DFT-HSE06 predicts that CaCu₃Sn₄O₁₂ (Im-3) (remark: with a line 97% as strong at 517 cm⁻¹) has a HSE06 Raman shift of the most intense line of 416 1/cm.